First-principles data

Calculations on Ga5AlN6 (space group P3m1) with PET-MAD-S 1.6 (machine-learned potential) yield a volume per atom of 11.2 Å^3/atom.